Computed values

HfPtZn (No. 189); PET-OMat-S (machine-learned potential); atomic volume: 17 Å^3/atom
Cd5HgSe4Te2 (No. 156), +4.5% uniaxial strain along [11-20]; MACE-MPA-0+D3(BJ) (machine-learned potential); atomic volume: 31 Å^3/atom
FeGa2Si (No. 194); r2SCAN; mean density of states in a window of roughly ±0.2 eV centred on E_F: 0.364 states/eV per atom
MgCdZn2Te4 (No. 160); PBEsol (remark: without LO-TO splitting); highest Γ-point phonon frequency: 275 cm^-1
TaGa (No. 11); PBEsol; calculated bandgap: 0.0 eV
RuRhZnSn (No. 216); HISS; mean density of states in a window of roughly ±0.2 eV centred on E_F: 0.206 states/eV per atom; Fermi-surface average of v_F: 10.86 10⁵ m/s
AcScSeO6 (No. 149); SevenNet-0+D3(BJ) (machine-learned potential); VRH shear modulus G: 44.40 GPa; isotropic Young's modulus in the Voigt–Reuss–Hill (VRH) scheme: 116.7 GPa; elastic constant C11: 195.7 GPa; elastic constant C12: 97.90 GPa; elastic constant C13: 63.52 GPa; elastic constant C33: 133.8 GPa
cubic perovskite PbTiO3; r2SCAN; calculated bandgap: 1.9 eV